## HfTiS4 [P2/m]
rev-vdW-DF2 results
remark: without LO-TO splitting
highest-frequency Γ mode without LO–TO splitting: 346 cm⁻¹

## Al5PtW2 [P4/mmm, no. 123]
EAM (force field) results
remark: without LO-TO splitting
highest-frequency Γ mode without LO–TO splitting: 283 cm⁻¹